| Formula | Space group | Theory | Result |
|---|---|---|---|
| Bi<sub>4</sub>Ba<sub>3</sub>Li<sub>4</sub> | Immm | DFT (r2SCAN) | elongation ratio of the Wulff shape 1.03; equilibrium morphology flatness 1.109; proportion of the equilibrium particle surface occupied by the dominant facet type 32 %; area-weighted mean surface energy from the Wulff construction 0.53 J/m^2; formation energy at a particle size of 5 nm -0.820 eV per atom; sphericity (Wulff construction) 0.95 |
| AlNiY | P-62m | DFT (r2SCAN) | spin polarization P of the electric current (P < 0 for minority spin) 0.00 %; smallest unscreened plasma frequency for any polarisation direction 3.30 eV; ω<sub>p</sub> (maximum over directions) 5.16 eV; ρλ product 12.6 10⁻¹⁶ Ω m²; minimum ρλ over the transport axes 8.2 10⁻¹⁶ Ω m²; ρ × λ (worst-case axis) 17.3 10⁻¹⁶ Ω m² |